Relaxed structures from a DFT study of one impact of a neutral 50 eV Ar atom on bare monoclinic HfO2(-111); on a line that passes 0.55 Å from Hf 1.2 Å below the top and 1.68 Å from O 0.6 Å below the top

They can include metastable forms, forms that only their symmetry keeps from distorting, and reference structures, such as a clean host or a free molecule. Many lattices were held, and may come from another functional. Learned potentials proposed many of the starting structures, and made any amorphous part.

A slab after an impact (48 Hf and 96 O atoms), relaxed in r2SCAN with the first 27 atoms held:
144
Lattice="11.8704 0 0 -4.9449 11.0328 0 0 0 26" pbc="T T F"
O 7.925 3.174 2
O 2.319 6.852 2
O -3.286 10.529 2
O 10.59 0.416 2.448
O 4.985 4.093 2.448
O -0.62 7.771 2.448
O 4.385 0.5 2.553
O -1.22 4.177 2.553
O 5.045 7.855 2.553
O 8.164 0.628 2.949
Hf 9.442 2.306 2.904
O 2.559 4.306 2.949
Hf 3.837 5.984 2.904
O -3.046 7.983 2.949
Hf -1.768 9.662 2.904
O 1.771 1.988 3.136
O 8.036 5.665 3.136
O 2.431 9.343 3.136
Hf 3.791 2.556 3.16
Hf -1.815 6.234 3.16
Hf 4.451 9.911 3.16
Hf 6.25 0.095 3.445
Hf 0.579 0.316 3.425
Hf 0.645 3.773 3.445
Hf 6.844 3.994 3.425
Hf 6.911 7.45 3.445
Hf 1.239 7.671 3.425
O 5.829 2.093 3.957
O 0.23 5.77 3.956
O 6.491 9.452 3.954
O 5.687 5.884 4.143
O -0.579 2.209 4.158
O 0.085 9.562 4.16
O 8.528 3.072 4.494
O 2.925 6.767 4.494
O -2.675 10.443 4.497
O 3.712 2.868 5.143
O -1.879 6.555 5.129
O 4.373 10.236 5.13
O 6.636 0.149 5.514
O 1.034 3.825 5.514
O 7.29 7.509 5.505
O 0.244 0.276 5.724
O 6.504 3.941 5.72
O 0.899 7.616 5.732
Hf 5.479 2.021 6.068
Hf -0.117 5.691 6.075
Hf 6.137 9.378 6.064
O 4.23 0.413 6.309
Hf -0.278 2.24 6.288
O -1.385 4.085 6.288
Hf 5.976 5.917 6.266
O 4.875 7.769 6.288
Hf 0.388 9.59 6.295
O 9.642 1.667 6.547
Hf 8.528 3.468 6.488
O 4.026 5.341 6.497
Hf 2.916 7.142 6.5
O -1.561 9.025 6.52
Hf -2.682 10.839 6.499
Hf 8.382 0.091 6.777
Hf 2.782 3.778 6.789
Hf -2.812 7.459 6.752
O 8.059 5.49 7.044
O 1.792 1.815 7.109
O 2.452 9.15 7.102
O 7.219 1.92 7.307
O 1.622 5.578 7.317
O -3.974 9.282 7.277
O 4.537 2.955 7.64
O -1.11 6.56 7.632
O 5.146 10.27 7.608
O -0.277 2.58 8.348
O 5.953 6.202 8.307
O 0.365 9.861 8.359
O 8.781 3.54 8.7
O 3.237 7.17 8.721
O -2.374 10.898 8.721
O 2.466 3.682 8.947
O -3.167 7.349 8.869
O 3.076 11.004 8.917
Hf 7.726 5.434 9.128
Hf 1.411 1.699 9.226
Hf 2.096 9.036 9.222
O 0.182 0.129 9.53
O 0.872 7.447 9.543
Hf -3.667 9.332 9.543
O 5.574 1.365 9.568
Hf 7.543 1.96 9.565
Hf 1.962 5.641 9.627
O 6.227 8.761 9.556
Hf 4.47 3.166 9.686
O 0.015 5.048 9.724
Hf -1.106 6.909 9.687
Hf 5.132 10.572 9.665
Hf -1.28 3.451 9.908
O 6.502 3.889 9.87
Hf 5.005 7.194 9.886
Hf -0.612 10.768 9.921
O 9.573 1.531 10.197
O 4.167 5.163 10.323
O -1.655 8.865 10.266
O 9.447 5.313 10.409
O 3.172 1.649 10.482
O 3.853 8.951 10.464
O 6.825 6.443 10.687
O 0.505 2.634 10.842
O 1.162 9.954 10.838
O 7.438 1.911 11.61
O -3.814 9.508 11.57
O 1.922 5.925 11.674
O 4.962 3.058 11.766
Hf 5.943 5.075 11.818
O -0.84 6.848 11.76
O 5.382 10.601 11.752
O 10.195 3.265 11.986
O -0.963 10.712 12.005
O 4.647 6.873 12.136
Hf 9.283 1.33 12.521
Hf -2.18 5.32 12.512
Hf 3.527 1.638 12.553
O 7.67 4.479 12.591
Hf 4.19 9.002 12.635
Hf -2.152 8.713 12.674
Hf 0.374 2.885 12.815
Hf 1.047 10.15 12.819
O 1.626 1.147 12.97
O 2.449 3.46 13.002
O 2.201 8.379 12.976
O 3.066 10.708 12.987
Hf 3.313 5.267 13.118
Hf 0.753 6.851 13.136
O -2.911 6.971 13.239
Hf 7.155 10.473 13.175
Hf 6.627 2.697 13.317
O -0.314 4.905 13.411
O 5.337 1.116 13.614
O 11.098 1.354 13.554
O -0.222 8.681 13.577
O 5.192 4.581 13.678
O 5.691 9.248 13.856
O -3.129 9.682 14.039
O 8.302 2.171 14.069
O 2.136 6.041 14.378
